Simulation summary

Q: What does PBEsol on r²SCAN geometries give for Cr migration by the vacancy mechanism in HfB2 [P6/mmm] (on Hf's site, paired with a vacancy of Hf) (remark: not checked against measurements; activation energies built on it missed their lab check)?
A: The migration barrier within the (001) plane is 5.76 eV, the upper bound on the migration barrier for three-dimensional diffusion is 8.93 eV and the E_saddle,max (solute hops) − E_min (solute–vacancy pair) is 4.05 eV.